Computed values

With HSE06 on r2SCAN geometries, we obtain for a Zn atom (neighbours O at 1.84, 1.90 and 1.97 Å; nearest metal Ga at 3.14 Å; 2.07 Å from the defect) at an O vacancy (charge +1; the missing O was bonded to 2 Ga and 1 Zn; nearest metals Ga at 1.8 Å, Zn at 2.1 Å, Ga at 2.7 Å, Zn at 3.1 Å and Zn at 3.6 Å) in a-InGaZnO4 (low density, 5.24 g/cc) (remark: not checked against measurements; a learned potential made the glass; the isotropic part lacks core polarization; this form is never the stable one in HSE06) an a_iso(⁶⁷Zn) of 11.4 MHz, a principal value of A(⁶⁷Zn) with the smallest magnitude of 7.0 MHz, a zinc-67 principal hyperfine parameter A of intermediate magnitude of 8.2 MHz and a principal ⁶⁷Zn HFCC (largest in magnitude) of 19.0 MHz.
Calculations on a 6-atom Sb cluster on bare TiN(100) (lowest heaped or upright form) with r2SCAN+rVV10 yield a r_min(Sb-Sb) within the cluster of 2.80 Å, a d_min to surface N of 2.65 Å, a Bader charge transfer from the cluster to the support (positive when the cluster loses electrons) of -1.55 e, a net spin magnetization of the cluster by Hirshfeld partitioning of 0.0 μB and a metal–support adhesion energy of the whole cluster, with the free cluster held in its adsorbed shape (positive if bound) of 6.16 eV.
Calculations on the gas-phase DEA reaction MoO2FCl + e⁻ → MoO2Cl⁻ + F with CCSD(T)//ωB97X-D3(BJ) (remark: not checked against measurements; some of this molecule's thresholds have a large triples correction; a ground state's spin is unsure) yield a thermodynamic energy threshold E_thr at 0 K of 3.14 eV.
Calculations on Mo_Al in wurtzite aluminum nitride [#186] (charge +1, 2 unpaired electrons, no free-carrier scattering, 1e20 defects/cm³) with r2SCAN + T-matrix and Boltzmann transport (remark: this method missed its lab check on dopants that give free carriers; the defect's scattering is probably a little low; leaves out scattering by the defect's spin or reorientation) yield an in-plane (⊥ c) lattice thermal conductivity at 300 K of 135 W/m-K and a lattice thermal conductivity along the c axis at 300 K of 132 W/m-K.
With r2SCAN + Boltzmann transport with a constant mean free path, we obtain for monoclinic tungsten diphosphide (r2SCAN structure, axes b < c < a) (remark: not checked against measurements) an orbital MR (B ⊥ I, Bλ = 100 T nm, three-axis average) of 1.0 %, an orbital MR (B ⊥ I, Bλ = 1000 T nm, three-axis average) of 48 %, a longitudinal orbital magnetoresistance Δρ/ρ at Bℓ = 100 T nm, averaged over three axes of 0.45 % and a longitudinal orbital magnetoresistance Δρ/ρ at Bℓ = 1000 T nm, averaged over three axes of 14 %.
Calculations on Si-O bond breaking by acid hydrolysis (H3O⁺, aqueous) in the Si(OH)2F-OSiH3 cluster model of SiO2 (2 further explicit waters, etchant at 1 mol/L, associative path) with ωB97M-V/C-PCM//B3LYP-D4 (remark: this method missed its lab check; in ωB97M-V/SMD it lies below a neighboring minimum, so is no barrier from that side; the vibrations don't confirm a saddle; probably too high, as the hydronium must stay beside the bond) yield a free energy of the hydrogen-transfer transition state TS2 with respect to the isolated reactants at 25 °C of 83.5 kJ mol⁻¹.
With DFT (r2SCAN), we obtain for the (Zr_Hf + O_i) complex in monoclinic hafnia (charge 0, on the O site with 3 Hf at 2.04 to 2.14 Å) (remark: such values missed their lab check) an oxygen 1s initial-state core-level shift (CLS) in binding energy with respect to the pristine crystal, for the one atom with the highest value among 3 inequivalent types 3.5 Å from the center of the defect of 0.08 eV, an initial-state O 1s core-level shift ΔEB with respect to the perfect crystal for the atom at 3.6 Å from the defect centre of -0.09 eV, an initial-state O 1s core-level shift ΔEB with respect to the perfect crystal for the atom at 3.9 Å from the defect centre of -0.02 eV and an initial-state O 1s core-level shift ΔEB with respect to the perfect crystal for the atom at 5.1 Å from the defect centre of 0.14 eV.
With RPBE//rev-vdW-DF2, we obtain for the reaction cyclo[CH2CH2CH2CHCH]* → cyclo[CH2CH2CHCHCH]* + H* on Rh(211) (remark: not checked against measurements) a surface reaction energy ΔE, each adsorbate in its own cell of -0.24 eV.
With hybrid DFT (HSE06), we obtain for B_i in α-quartz silica (in its lowest form at each charge) (remark: it may have changed its form; not checked against measurements) a strain-induced shift in formation energy under +2% in-plane biaxial strain on (001), q = +1, EF = E_VBM of -84 meV.
With harmonic transition-state theory on r2SCAN+rVV10//rev-vdW-DF2, we obtain for TaNI2* dissociation into TaI2* and N* on the N-terminated ε-TaN(10-11) surface (remark: the same calculation in rev-vdW-DF2 missed its lab check on barriers) a log₁₀ of the forward rate constant kf (s⁻¹) at 200 °C of -4.6, a log₁₀ of the forward rate constant kf (s⁻¹) at 300 °C of -1.5, a log₁₀ of the forward rate constant kf (s⁻¹) at 400 °C of 0.6 and a 300 °C reverse rate constant per site at unit coverages, log10(k/s⁻¹) of 8.4.
With vdW-DF2, we obtain for NMe3 adsorbed on bare Mo(110) (coverage 0.89 per nm², intact) a shortest adsorbate–surface N–Mo distance of 2.59 Å.
With DFT (r2SCAN), we obtain for an O atom (bonded to 1 In, 1 Ga and 2 Zn; 3.16 Å from the defect) at an O vacancy holding one H (charge +1; as H on metal; the missing O was bonded to 1 In, 1 Ga and 2 Zn; nearest metals Zn at 1.9 Å, Zn at 1.9 Å, In at 2.3 Å, Ga at 2.9 Å and Ga at 3.6 Å) in amorphous In-Ga-Zn oxide (In:Ga:Zn = 1:1:2) (remark: not checked against measurements; a learned potential made the glass; without the cell's charged background, about 0.2 eV higher per unit of positive charge; with the core hole its sign may differ) an O 1s XPS binding energy shift (initial-state approximation) referenced to the mean of all O sites in the defect-free film of -0.01 eV and a ΔEB(O 1s, initial state) with respect to the same site in the defect-free cell of -0.11 eV.
With DFT (r2SCAN), we obtain for an O atom (bonded to 3 In; 2.61 Å from the defect) at an O vacancy holding two H (charge 0; as two H on metals; the missing O was bonded to 4 In; nearest metals In at 2.1 Å, In at 2.2 Å, In at 2.6 Å, In at 2.6 Å and In at 3.3 Å) in amorphous 4:2:3 indium-gallium-zinc oxide (remark: not checked against measurements; a learned potential made the glass; with the core hole its sign may differ) an O 1s XPS binding energy shift (initial-state approximation) referenced to the mean of all O sites in the defect-free film of -0.35 eV and a ΔEB(O 1s, initial state) with respect to the same site in the defect-free cell of 0.32 eV.
With ωB97M(2) with measured sublimation enthalpies and rev-vdW-DF2's formation energy of the solid, we obtain for the reaction Ni(iPr-dad)2(g) + 3 Al(CH3)3(g) → NiAl3(s) + 6 CH3CCH(g) + 3/2 C2H2(g) + 4 HCN(g) + 14 H2(g) (iPr-dad: 1,4-diisopropyl-1,4-diazabutadiene) (remark: the same calculation in ωB97M-V missed its lab check) an enthalpy of reaction at 298 K of 21.65 eV.
Calculations on an H atom (of a hydroxyl; nearest O at 0.974 and 2.01 Å; its O has Zn at 2.07 Å (which has 4 O), In at 2.12 Å (5 O)) at interstitial H (charge +1; as a hydroxyl; nearest metals Zn at 2.4 Å, Zn at 2.5 Å, In at 2.6 Å, Ga at 2.6 Å and In at 2.7 Å) in amorphous In-Ga-Zn oxide (In:Ga:Zn = 1:3:2) with HSE06 on r2SCAN geometries (remark: such values missed their lab check, which had only other elements; a learned potential made the glass) yield a ²H NMR quadrupolar coupling parameter C_Q of 0.268 MHz and an EFG asymmetry parameter η of 0.03.
Calculations on the gas-phase reaction Li(acnac) → Li + acnac (acnac: 4-methylamino-3-penten-2-onato) with a collision-limit estimate on ωB97M(2)//PBE0-D3(BJ) (remark: not checked against measurements) yield an upper-limit estimate of log10(k∞ / s⁻¹) at T = 200 °C of -30.3, an upper-limit estimate of log10(k∞ / s⁻¹) at T = 300 °C of -22.1 and an upper-limit estimate of log10(k∞ / s⁻¹) at T = 400 °C of -16.3.